Computed values

Y2Pt3Si5 (Ibam, No. 72); r2SCAN; interband ε2 averaged over 800–2500 nm 30
Ba2Zn4GaSn3 (P-4m2, No. 115); r2SCAN; calculated energy band gap 0.0 eV
Sc5ZrRh6 (Cmmm, No. 65); r2SCAN; bulk modulus B0 153 GPa
AgB2S4O16 (P-1, No. 2); r2SCAN; net magnetization 0.0 μB/atom
Rb2HgAcF8 (P-1, No. 2); r2SCAN; per-atom electron population of the occupied Ac(5f) states 0.4; barycentre of the filled part of the Ac 5f band referenced to the valence band edge Ev -1.47 eV; per-atom electron population of the occupied F(2p) states 5.6; barycentre of the filled part of the F 2p band referenced to the valence band edge Ev -1.56 eV
EuAuGe (Imm2); r2SCAN; DOS(EF) (with SOC) 0.58 per eV per atom
HfMn (Pm-3m, No. 221); r2SCAN; Drude plasma energy ħΩ_p 6.26 eV; Fermi velocity vF (rms) 4.01 ×10⁵ m/s; ρ·λ 5.80 ×10⁻¹⁶ Ω m²; spin polarisation of the current 8 %
BiGa2AlSe6 (C2/c, No. 15); r2SCAN+rVV10; elastic modulus c46 -1.0 GPa